Calculated properties

PBE+D3(BJ) predicts that AlVO$_2$Se$_2$ in P$\bar{6}$m2 has a volumetric mass density of 5.086 g/cm^3, an average nearest-neighbour interatomic distance of 2.364 Å, a cell length a of 2.767 Å, a c of 13.19 Å and a mean bond length between the Al site and its 12 nearest neighbours of 2.912 Å.